First-principles data

Ir2O2F3, (001) thin film, about 11 Å thick (on the ordered crystal's own axes), with Br for the outermost F | HSE03 | largest spin moment on one atom: 0.888 μB
Al2Ag3Au3 (P-62m), neutral Au_Ag, 24-atom cell | r²SCAN | density of states within about 0.4 eV of the Fermi level: 0.207 states/eV per atom
V6MnIn (Pm-3) | LDA | density of states within about 0.4 eV of the Fermi level: 1.010 states/eV per atom
Ta2Ba3NaO9 (P-3m1), neutral Na_Ba (site 1 of 2), 30-atom cell, from the pure elements | rMS-RPBEl (remark: doubtful: it includes the strain energy of another functional's geometry) | formation energy: 4.84 eV
IrV2Ti (F-43m), neutral Ti_V (next to 4 Ir and 4 V), 32-atom cell | GGA-PBEsol | density of states within about 0.4 eV of the Fermi level: 0.865 states/eV per atom
Y2FeIr4P3 (P-4m2) | r²SCAN | lattice constant a: 4.032 Å | lattice constant c: 9.870 Å
AlCoRuTa (F-43m), Ir_Co, 1 in 8 | r²SCAN | density of states within about 0.4 eV of the Fermi level: 0.316 states/eV per atom | spin polarisation near the Fermi level: 95.89 % | net spin moment of the cell: 8 μB | largest spin moment on one atom: 1.483 μB
RuMoNb6 (I4/mmm) | optB88-vdW | density of states within about 0.4 eV of the Fermi level: 0.742 states/eV per atom
Al3PtMn2 (P4/mmm) | HSE06 | density of states within about 0.4 eV of the Fermi level: 0.298 states/eV per atom | spin polarisation near the Fermi level: -22.67 % | largest spin moment on one atom: 3.403 μB
Au4As4SeS3 (P1) | HSE06+D3 | mean distance from Se to its 3 nearest neighbours: 2.472 Å
La4RuZn2 (C2/m), Co substituting for Ru, 1 in 4 | HSE06 (remark: doubtful: it includes the strain energy of another functional's geometry) | substitution energy: 1.64 eV
Ba2PbZr3O9 (C2) | r²SCANh | calculated band gap: 4.69 eV